1L α-In$_{2}$Se$_{3}$, at -1% biaxial strain, uniform polarization reversal at fixed lattice, starting with the fourfold metal below and sixfold above, s is the path length over all atoms by r²SCAN+rVV10 (remark: not checked against measurements) => energy relative to the start at s = 0.27 Å 3.3 meV per 5-atom cell, energy relative to the start at s = 0.55 Å 11.3 meV per 5-atom cell, energy relative to the start at s = 0.76 Å 18.1 meV per 5-atom cell, energy relative to the start at s = 1.01 Å 25.0 meV per 5-atom cell, energy relative to the start at s = 1.25 Å 28.0 meV per 5-atom cell, energy relative to the start at s = 1.58 Å 23.1 meV per 5-atom cell